Crystal  Case  Functional  Remark  Result
Mo(110) (clean surface)  C atom (in CH3; bonded to 3 H, and to 3 Mo of the surface; one of 3 alike) of the adsorbed product of the step AlMe* → Al* + Me* (earlier: AlMe3 monomer dissociates at its bond to Me, then the fragment gives Me to the face), surface concentration Γ = 0.89 nm⁻²  r2SCAN+rVV10  the product may have lower forms  shortest C–H bond length 1.11 Å; maximum C–H bond length 1.12 Å; shortest C–Mo_surf bond distance 2.30 Å; longest C–Mo bond length to the surface 2.45 Å; vertical position with respect to the top non-H surface atom prior to adsorption 1.8 Å
H3PO4-mediated Si–N bond cleavage in the Si(NH2)2F-NH2 cluster model of SiN_x in water  3 extra explicit H2O, [etchant] = 1 M, associative pathway  ωB97M-V/C-PCM//B3LYP-D4  this method missed its lab check  ΔG of the reactant complex vs. separated reactants (25 °C) 11.6 kJ/mol; activation free energy from the separated reactants to the first transition state (Si–O bond formation) at 25 °C 12.5 kJ/mol; relative Gibbs energy of intermediate 1 (adduct, 25 °C, separated reactants = 0) -33.9 kJ/mol; ΔG(separated reactants → TS2) at 25 °C (H transfer) -27.0 kJ/mol; second-intermediate free energy referenced to the free reactants (adduct, 25 °C) -61.6 kJ/mol; relative Gibbs energy of the third transition state (Si-O bond formation, 25 °C, separated reactants = 0) -26.3 kJ/mol
amorphous In-Ga-Zn-O (In:Ga:Zn = 1:2:1)  In atom (bonded to 5 O at 2.01 to 2.23 Å), quenched, defect-free, sample ID 4  HSE06 on r2SCAN geometries  such values missed their lab check, which had only other elements; a learned potential made the glass  ¹¹⁵In quadrupole coupling C_Q (eQV_zz/h) -281 MHz
cleavage of the GeBr2–I bond in gas-phase GeBr2I  -  ωB97M-V//ωB97X-D3(BJ)  not checked against measurements  bond cleavage energy at 0 K 0.76 eV
gaseous C2H5Br  name: bromoethane  r2SCAN-D4//ωB97X-D3(BJ)  -  AIE 10.03 eV
gaseous TeCl(NH2)  name: amidochlorotellurium  ωB97X-D3(BJ)  -  net atomic charge of tellurium in the Hirshfeld scheme 0.24 e; net atomic charge of chlorine in the Hirshfeld scheme -0.20 e; Hirshfeld fragment charge of the amide (NH2) ligand -0.04 e
F⁻-induced Ge-Ge bond breaking in Ge(GeH3)2F-GeH3 (a germanium cluster model) in water  3 extra explicit H2O, [etchant] = 1 M, associative pathway  ωB97M-V/C-PCM//B3LYP-D4  this method missed its lab check; no saddle was found, so a constrained structure stands in for it; in ωB97M-V/SMD it lies below a neighboring minimum, so is no barrier from that side  activation free energy from the separated reactants to the first transition state (Ge–F bond formation) at 25 °C 37.2 kJ/mol
In2O3 in the amorphous state  O atom (bonded to 4 In at 2.08 to 2.41 Å), quenched, defect-free, sample ID 1  r2SCAN with semicore states  such values missed their lab check; a learned potential made the glass  ¹⁷O NMR quadrupolar coupling parameter C_Q 1.64 MHz